Calculated properties

Formula & Symmetry & Functional & Remark & Incompressibility [GPa] \\
\hline
strontium cobalt vanadium oxide Sr₂CoVO₆ & Fm-3m & PET-MAD-S 1.6 (machine-learned potential) & - & 185 \\
intermetallic Ni₂PdCuIn₈ & P422 & PET-OMat-S (machine-learned potential) & - & 71 \\
CuPTe3 & P42/mnm & MACE-MPA-0 (machine-learned potential) & - & 8 \\
copper titanium antimonide CuTi₂Sb₃ & P-4m2 & PET-OMAD-S (machine-learned potential) & - & 99 \\
intermetallic ZrRuCoMg & F-43m & DFT (r2SCAN) & - & 150 \\
intermetallic MnFe₃PdPt₅ & Pmm2 & DFT (r2SCAN) & not the ground state & 206 \\
CaBr₂ (calcium bromide) & Pnma & DFT (r2SCAN) & - & 14 \\
cesium yttrium scandium telluride Cs₂YScTe₄ & P-3m1 & DFT (PBEsol) & - & 31 \\
ordered Ti₀.₇₅Hf₀.₂₅C & Cmmm & GFN1-xTB (tight binding) & - & 233 \\
alpha-tantalum hemicarbide & P-3m1 & hybrid DFT (HSE06) & - & 279 \\
intermetallic Zn₅Ir₆Al & Immm & PET-OMat-S (machine-learned potential) & - & 206 \\
Pb₄MgS₂Se₃ & R-3m & PET-OMat-S (machine-learned potential) & - & 50 \\